Computed values

According to rev-vdW-DF2, the dissociation of adsorbed CH3OH into adsorbed CH2OH and H on Mo/N-terminated β-Mo2N(001) (remark: this method missed its lab check) has an activation energy from the adsorbed reactant of 0.81 eV and an ETS − E(gas-phase reactant) of -0.18 eV. According to rev-vdW-DF2, cleavage of hydrogen from surface-bound H2O, with OH and H both staying adsorbed, on Al3Ta(110) terminated by aluminum (remark: this method missed its lab check) has an activation energy from the adsorbed reactant of 0.52 eV and an ETS − E(gas-phase reactant) of -0.03 eV. According to optB88-vdW//rev-vdW-DF2, the elementary step CH3C* → CH2C* + H* on the Ru/Si-terminated (110) surface of RuSi in the CsCl structure type (remark: the same calculation in rev-vdW-DF2 missed its lab check) has an activation energy from the adsorbed reactant of 0.54 eV. According to optB88-vdW//rev-vdW-DF2, the decomposition of chemisorbed or physisorbed CH3 to surface-bound CH2 and H on Al/Ni-terminated NiAl(110) (remark: the same calculation in rev-vdW-DF2 missed its lab check) has an activation energy from the adsorbed reactant of 0.92 eV.